- Y₄Co₄Ga (C2/m), neutral Co self-interstitial, calculated in a cell of 27 atoms: r2SCAN meta-GGA density of electronic states g(E) within roughly 0.4 eV on either side of the Fermi level 1.000 states/eV per atom
- Zr₂Si (I4/mcm), substitutional Bi on the Si site, 1 in every 8 substituted: r2SCAN meta-GGA length of lattice vector a 6.676 angstrom, lattice parameter c 5.376 angstrom, average distance from the impurity site to the 10 nearest atoms 2.919 angstrom, relative change in volume per atom 2.932 %
- BaPd₂Ag₄ (I4/mmm), neutral Ba vacancy defect, calculated in a cell of 28 atoms: TM density of electronic states g(E) within roughly 0.4 eV on either side of the Fermi level 0.390 states/eV per atom
- CsAuTeSe₂ (C2/c), (001) surface, 10.9 Å thick: r2SCAN meta-GGA computed minimum direct energy gap 1.790 eV